Simulation summary

[r2SCAN on r2SCAN+rVV10 geometries] OH-terminated amorphous HfO₂ (6.7 OH nm⁻²), surface Hf atom (bonded to 6 O, and to F of the adsorbate; 3.1 Å below the adsorbate-free surface's top heavy atom) beside reacted ClF3 (split into ClF (with no bond to the surface) and 2 × F (on Hf)), adsorbate coverage of 0.84 per nm² (remark: one small patch, and a learned potential made the glass; other products may be lower): ground-state Bader charge of Hf = 2.68 e, Bader charge on Hf in the core-hole state, including the charge of the hole = 2.84 e
[DFT-r2SCAN] monoclinic HfO2(001) between Ti3AlC(001) electrodes, Hf atom (bonded to 7 O at 2.02 to 2.34 Å; 5.2 Å into the monoclinic HfO2(001) from the electrode's outer plane) in a stack (remark: one small model of the interface; the stack's own moments are left out): ground-state Bader charge of Hf = 2.72 e
[DFT-r2SCAN] ordered Hf₀.₅Zr₀.₅O₂ (No. 7), F(O)-V(Zr) complex, polar orthorhombic, layer-by-layer Hf/Zr ordering on (001), defect charge -1, O site (nearest neighbors: 2 Hf at 2.04–2.13 Å, 1 Zr at 2.17 Å): net atomic charge from Bader analysis for one Hf atom 2.8 Å from the center of the defect = 2.67 e, net atomic charge from Bader analysis for one O atom 3.2 Å from the center of the defect = -1.33 e, Bader charge on a single O atom at 3.3 Å from the defect centre, the lower of 2 distinct values there = -1.35 e, Bader charge of one O atom 3.3 Å from the defect center (higher value of the 2 types at that distance) = -1.28 e, net atomic charge from Bader analysis for one O atom 3.5 Å from the center of the defect = -1.33 e, net atomic charge from Bader analysis for one O atom 3.6 Å from the center of the defect = -1.25 e
[DFT-r2SCAN] TiN(001)/m-HfO₂(010)/TiN(001) stack with 3.7 extra O atoms per nm², Hf atom (bonded to 1 N at 1.99 Å and 5 O at 2.04 to 2.36 Å; bonded to the added N; 3.0 Å into the monoclinic HfO2(010) from the electrode's outer plane) at interstitial N (1.7 Å into the monoclinic HfO2(010) from the electrode's outer plane) in a stack (remark: one small model of the interface; includes a wider rearrangement of the stack): ground-state Bader charge of Hf = 2.61 e, number of screening electrons drawn onto the core-hole atom in states within roughly 1 eV of the Fermi energy = 0.15
[r2SCAN on r2SCAN+rVV10 geometries] α-cristobalite SiO2(101) with 4.9 single silanols per nm², Hf atom (in C12H29HfN3; bonded to 3 N, and to 2 O of the surface) of the adsorbed product of the step O-Hf(NEt2)3* + H → O-Hf(NEt2)2(NEtCHMe)* + H2 (earlier: Hf(NEt2)4 binds at O-H and loses NEt2 as HNEt2), coverage 0.61 per nm² (remark: the product may have lower forms): ground-state Bader charge of Hf = 2.44 e, Bader charge on Hf in the core-hole state, including the charge of the hole = 2.39 e, ground-state μ_spin(Hf) = 0.09 μB, Hf local magnetic moment (spin part, with core hole) = 0.42 μB, number of electrons gained by the adsorbate on core-hole formation from Bader analysis, which overestimates the charge transfer = 0.22
[r2SCAN on r2SCAN+rVV10 geometries] hydroxylated monoclinic ZrO2(-111), with 4.5 bridging OH per nm², Hf atom (in C9H24HfN3; bonded to 3 N, and to 2 O of the surface) of the adsorbed product of the step O-H* + Hf(NEtMe)4 → O-Hf(NEtMe)3* + HNEtMe, coverage 0.75 per nm² (remark: the product may have lower forms): ground-state Bader charge of Hf = 2.42 e, Bader charge on Hf in the core-hole state, including the charge of the hole = 2.46 e, number of electrons gained by the adsorbate on core-hole formation from Bader analysis, which overestimates the charge transfer = 0.37
[r2SCAN on r2SCAN+rVV10 geometries] O-covered Mo(110) (0.50 ML, threefold sites, 2×1), Hf atom (bonded to 4 O, and to 2 O of the surface) of intact adsorbed Hf(OMe)4, adsorbate coverage of 0.89 per nm²: ground-state Bader charge of Hf = 2.60 e, Bader charge on Hf in the core-hole state, including the charge of the hole = 2.70 e, number of electrons gained by the adsorbate on core-hole formation from Bader analysis, which overestimates the charge transfer = 0.56
[r2SCAN on r2SCAN+rVV10 geometries] hydroxylated bixbyite In₂O₃(111) surface with 3.4 bridging OH groups per nm², Hf atom (in C6H18HfN3; bonded to 3 N, and to 2 O of the surface) of the adsorbed product of the step O-H* + Hf(NMe2)4 → O-Hf(NMe2)3* + HNMe2, adsorbate coverage of 0.56 per nm² (remark: the product may have lower forms): ground-state Bader charge of Hf = 2.45 e, Bader charge on Hf in the core-hole state, including the charge of the hole = 2.48 e, number of electrons gained by the adsorbate on core-hole formation from Bader analysis, which overestimates the charge transfer = 0.30
[r2SCAN on r2SCAN+rVV10 geometries] Ir(111), with a quarter layer of O in fcc hollows (2×2), Hf atom (bonded to 4 Cl, and to O of the surface) of intact adsorbed HfCl4, coverage 0.98 per nm²: ground-state Bader charge of Hf = 2.36 e, Bader charge on Hf in the core-hole state, including the charge of the hole = 2.24 e, number of electrons gained by the adsorbate on core-hole formation from Bader analysis, which overestimates the charge transfer = 0.85
[DFT-r2SCAN] TaN(001)/m-HfO₂(001)/TaN(001) MIM structure, Hf atom (bonded to 4 O at 1.96 to 2.29 Å and 1 Ta at 3.16 Å; 3.0 Å into the monoclinic HfO2(001) from the electrode's outer plane) in a stack (remark: one small model of the interface; the stack has a lower, rebuilt form): ground-state Bader charge of Hf = 2.14 e, number of screening electrons drawn onto the core-hole atom in states within roughly 1 eV of the Fermi energy = 0.78
[r2SCAN+rVV10] one hafnium atom on an unsupported hexagonal BN monolayer with a 21.8° tilt boundary of five- and seven-membered rings, with B-B bonds, adsorption site on approach from below: net Bader charge of Hf = 0.69 e, Hf magnetic moment (Hirshfeld) = 0.90 μB, total spin moment of the cell = 2 μB, shortest Hf–N interatomic distance = 2.49 Å, shortest Hf–B interatomic distance = 2.55 Å
[r2SCAN on r2SCAN+rVV10 geometries] bare Si(100) p(2×2) surface with tilted dimers, Hf atom (in Cl3Hf; bonded to 3 Cl, and to 2 Si of the surface) of the adsorbed product of the step HfCl4 → HfCl3* + Cl*, adsorbate coverage of 0.85 per nm² (remark: the product may have lower forms; less sure, as electrons probably drifted into a level that the hole pulls down): Bader charge on Hf in the core-hole state, including the charge of the hole = 1.86 e, number of electrons gained by the adsorbate on core-hole formation from Bader analysis, which overestimates the charge transfer = 0.75
[r2SCAN on r2SCAN+rVV10 geometries] (2×1)-reconstructed Si₀.₅Ge₀.₅(100) with each dimer atom capped by a single H, Hf atom (bonded to 4 Cl and H) of intact adsorbed HfCl4, adsorbate coverage of 0.82 per nm² (remark: one random arrangement of the alloy; less sure, as electrons probably drifted into a level that the hole pulls down): Bader charge on Hf in the core-hole state, including the charge of the hole = 2.27 e, number of electrons gained by the adsorbate on core-hole formation from Bader analysis, which overestimates the charge transfer = 0.24